DFT results

gaseous Mo(MeCp)⁻, septet, anion of: (methylcyclopentadienyl)molybdenum | PBE0-D3(BJ)//ωB97X-D3(BJ) (remark: the singlet is spin-contaminated, so the true gap may differ much) | electronic energy of the singlet relative to the septet 0.71 eV
amorphous indium zinc oxide with an atomic In:Zn ratio of 5:1, O atom (bonded to 3 In; to 4 In without the defect; 2.77 Å from the defect) at interstitial H (charge -1; as a hydroxyl; nearest metals In at 2.4 Å, In at 2.6 Å, In at 2.6 Å, In at 2.9 Å and In at 3.0 Å) | HSE06 on r2SCAN geometries (remark: such values missed their lab check; a learned potential made the glass; it may ionize in a larger cell; metals trap two of the electrons, and in HSE06 such forms are almost never as stable as charge +1; includes a lasting rearrangement of the glass; the sign means little, as η is near 1) | ¹⁷O quadrupole coupling constant (C_Q) 4.64 MHz
the reaction Co(Cp)* + O* → Co* + cyclo[CH(O)CHCHCHCH]* on Co(0001) | r2SCAN+rVV10//rev-vdW-DF2 (remark: this method puts whole depositions too far uphill) | reaction energy with each species adsorbed separately 0.85 eV
O at the asymmetric 31° grain boundary (-5 -3 4)/(-3 2 1) in θ-CuAl2, lowest arrangement found, 5.44 solute atoms per nm² | RPBE (remark: not checked against measurements; the solute changed the boundary's structure) | ⟨E_seg⟩ per solute atom (from its most stable bulk CuAl2 site, negative if bound) -0.37 eV